DFT results

[r²SCAN ΔSCF on r²SCAN+rVV10 geometries] p(2×1)-O/Mo(110) (0.5 ML, threefold hollow), surface Mo atom (bonded to O and 10 Mo, and to 2 Si of the adsorbate; 1.0 Å below the adsorbate-free surface's top heavy atom) beside intact adsorbed Si2H6, coverage 0.89 per nm² (remark: its lab check passed, but had no case like this; partly dissociated, with a bond stretched by over 18%): Mo 3d5/2 BE (vs. E_F, one-point calibration to experiment) = 227.98 eV, Mo 3d5/2 core-level shift with respect to the substrate line = 0.08 eV, Mo 3d5/2 initial-state shift vs. the substrate line = 0.15 eV, Mo 3d5/2 XPS shift due to final-state effects, measured from the substrate's own peak = -0.07 eV